Crystal, Space group, Case, Method, Result
ZrTiC, Imma, -, r²SCAN, formation energy -0.71 eV per atom
AgCuZnSiTe4, I-4, -, "MPB, on r2SCAN with the gap of HSE06", minimum pitch between two waveguides at 1550 nm 1145 nm
SrSn2O5, Pbam, -, Boltzmann equation in the hybrid HSE06, off-diagonal fraction κOD/κL at 300 K from phonon Boltzmann transport at the HSE06 level 8.47 %; HSE06 Boltzmann-transport lattice thermal conductivity anisotropy (highest/lowest direction) at 300 K 1.87; lowest directional lattice thermal conductivity at 300 K from the Boltzmann transport equation with HSE06 3.57 W/mK; HSE06-BTE average phonon linewidth normalized by frequency at 300 K 1.67 %; Tr(κph)/3 at 300 K at the HSE06 level 5.38 W/mK
MgHgSeS, P3m1, "temperature: 900, bands: hse06, carriers: electrons, doping: 19", "AMSET without the carriers' screening of phonons (r2SCAN's bands fitted to HSE06's, with spin-orbit coupling)", electron mobility at 900 K (AMSET) 47 cm²/Vs; electron mobility μe at 900 K along the second-highest-mobility axis (AMSET) 50 cm²/Vs; Fröhlich scattering fraction for electrons in the impurity-free crystal at 900 K 96 %; inverse electron lifetime due to polar phonons in the impurity-free crystal at 900 K 206.9 per ps; electron mobility at n = 10¹⁹ cm⁻³ and 900 K (AMSET) 42 cm²/Vs; electrical conductivity at an electron concentration of 10¹⁹ cm⁻³ and 900 K (AMSET) 67 S/cm
ordered In0.25Al0.75P, P-43m, -, r2SCAN+rVV10, K0 86 GPa
MnCoB3, Cmcm, -, r²SCAN, mass density 6.30 g cm⁻³; E_hull (compound itself excluded from the hull) 26 meV atom⁻¹; cohesive energy of the solid 5.57 eV per atom; DOS(EF) 0.30 per eV per atom
LiAcBi, P-6m2, -, r2SCAN+rVV10, intraband plasma frequency for a-axis polarisation 1.67 eV; plasma energy along the b direction 1.67 eV; plasma energy along the c direction 1.92 eV; largest principal plasma frequency 1.92 eV
Heusler Co2FeGa, -, (111)-oriented surface, r²SCAN, γ_surf 2.56 J/m²